Computed values

CaPt3Cu2 [P6/mmm, hexagonal], neutral Ca antisite on the Cu site (Ca_Cu), periodic cell with 36 atoms / r2SCAN+D3(BJ) / DOS within ~0.4 eV of EF: 0.459 states/eV per atom
CoNi2AgAl4 [P4/mmm, tetragonal], neutral vacancy on the Co sublattice (V_Co), periodic cell with 32 atoms / DFT-r2SCAN / DOS within ~0.4 eV of EF: 0.341 states/eV per atom / spin polarization near the Fermi level: -8.81 % / largest atomic spin magnetic moment: 0.987 μB
In4N2PAs [P3m1], neutral N-on-P antisite, 32-atom cell / DFT-PBEsol / DOS within ~0.4 eV of EF: 0.121 states/eV per atom
SrPtZn [P4/nmm, tetragonal], neutral vacancy on the Sr sublattice (V_Sr), periodic cell with 24 atoms / v2-sregTM / DOS within ~0.4 eV of EF: 0.353 states/eV per atom
La5Zn2Te [I4/mcm, tetragonal], neutral vacancy on the Zn sublattice (V_Zn), periodic cell with 32 atoms / DFT-PBEsol / DOS within ~0.4 eV of EF: 1.254 states/eV per atom
TaRuCu4 [F-43m, cubic] / HSE03 / DOS within ~0.4 eV of EF: 0.469 states/eV per atom
WAu2 [Cmcm, orthorhombic] / DFT-r2SCAN / DOS within ~0.4 eV of EF: 0.696 states/eV per atom
RhCo7 [P-6m2, hexagonal], Al-on-Co substitution (Al_Co) (site 1 of 3), on 1 of 21 sublattice sites / DFT-r2SCAN / DOS within ~0.4 eV of EF: 0.832 states/eV per atom / spin polarization near the Fermi level: -60.65 % / total magnetization of the cell: 36.76 μB / largest atomic spin magnetic moment: 1.852 μB
Sc4Au3Ge [R-3m, rhombohedral], neutral vacancy on the Au sublattice (V_Au) (next to 3 Au, 3 Ge and 8 Sc), periodic cell with 32 atoms / DFT-PBEsol / DOS within ~0.4 eV of EF: 0.841 states/eV per atom
Mg2Y2Cu [C2/c] / DFT (LDA) / DOS within ~0.4 eV of EF: 0.859 states/eV per atom
W5Cr3N8 [P3m1, trigonal] / DFT-PBEsol / DOS within ~0.4 eV of EF: 0.530 states/eV per atom / spin polarization near the Fermi level: 20.42 % / largest atomic spin magnetic moment: 1.495 μB
RhPt2Ga2 [P-3m1] / r2SCAN-L / DOS within ~0.4 eV of EF: 0.243 states/eV per atom
Cd3SnS2Se2 [Pmm2, orthorhombic] / DFT-HSE06 / DOS within ~0.4 eV of EF: 0.087 states/eV per atom
EuRu2Si2 [I4/mmm, tetragonal] / PBEsol+SOC / DOS within ~0.4 eV of EF: 1.512 states/eV per atom / largest atomic spin magnetic moment: 6.369 μB / largest magnitude of the atomic orbital moment μL: 0.540 μB
LaZnIn [P31m], Ga substituting for Zn (next to 3 In and 6 La), 1 in 9 / vdW-DF3-opt1 / DOS within ~0.4 eV of EF: 0.686 states/eV per atom
Zr5Sn3Si [P63/mcm], As substituting for Si, 1 in 4 / r2SCAN+D3(BJ) / DOS within ~0.4 eV of EF: 0.519 states/eV per atom
Zr4AuSnC2 [P-6m2, hexagonal], neutral vacancy on the C sublattice (V_C), periodic cell with 32 atoms / DFT-PBEsol / DOS within ~0.4 eV of EF: 0.551 states/eV per atom
Ir3Ni5 [Cmmm] / DFT-r2SCAN / DOS within ~0.4 eV of EF: 1.409 states/eV per atom
Nb3V2N5 [P-6m2, hexagonal], As-on-N substitution (As_N) (next to 3 Nb and 3 V), on 1 of 20 sublattice sites / rev-vdW-DF2 / DOS within ~0.4 eV of EF: 0.234 states/eV per atom
Ca2Ir3RhP4 [C222], As substituting for P (site 1 of 3), 1 in 12 / DFT-r2SCAN / DOS within ~0.4 eV of EF: 0.411 states/eV per atom
Ta5TiC5Si [Cm, monoclinic], O-on-C substitution (O_C) (site 4 of 5), 20% O substitution / DFT-PBEsol / DOS within ~0.4 eV of EF: 0.363 states/eV per atom
ZrSi2 [Cmcm, orthorhombic], Sc-on-Zr substitution (Sc_Zr), 10% Sc substitution / OFR2 / DOS within ~0.4 eV of EF: 0.232 states/eV per atom
Ti5In6 [Immm, orthorhombic], neutral vacancy on the Ti sublattice (V_Ti) (site 3 of 3), periodic cell with 33 atoms / DFT-HSE06 / DOS within ~0.4 eV of EF: 0.525 states/eV per atom
ZrIrGa5 [P4/mmm, tetragonal], Li-on-Ga substitution (Li_Ga) (12-fold site), on 1 of 20 sublattice sites / HISS / DOS within ~0.4 eV of EF: 0.267 states/eV per atom
BaYB12 [Fm-3m, cubic], La-on-Ba substitution (La_Ba), on 1 of 4 sublattice sites / OFR2 / DOS within ~0.4 eV of EF: 0.097 states/eV per atom
ScCoPdZn [F-43m, cubic], Ni-on-Pd substitution (Ni_Pd), on 1 of 8 sublattice sites / DFT-PBEsol / DOS within ~0.4 eV of EF: 0.522 states/eV per atom
Sr3TiFe2O9 [P-3m1], neutral Sr vacancy (site 2 of 2), 45-atom cell / DFT-r2SCAN / DOS within ~0.4 eV of EF: 0.125 states/eV per atom / spin polarization near the Fermi level: 13.16 % / total magnetization of the cell: 22 μB / largest atomic spin magnetic moment: 3.724 μB
TiMoSe4, sheet / DFT-HSE06 / DOS within ~0.4 eV of EF: 0.376 states/eV per atom
V5As3 [C2/c, monoclinic], P-on-As substitution (P_As) (next to 2 As and 8 V), on 1 of 12 sublattice sites / DFT-HSE06 / DOS within ~0.4 eV of EF: 0.425 states/eV per atom
VMoIr6 [P-6m2, hexagonal] / DFT-PBEsol / DOS within ~0.4 eV of EF: 0.529 states/eV per atom
La6Ge2AsTe3 [P-1, triclinic], neutral vacancy on the Te sublattice (V_Te) (site 2 of 2), periodic cell with 36 atoms / DFT (LDA) / DOS within ~0.4 eV of EF: 0.381 states/eV per atom
YHf2Zr3N6 [P-1, triclinic] / SCAN+rVV10 / DOS within ~0.4 eV of EF: 0.293 states/eV per atom